Crystal, Symmetry, Functional, Calculated energy gap [eV]
Ba₄AsSe₂I, "P2/m, monoclinic", MS2, 0.55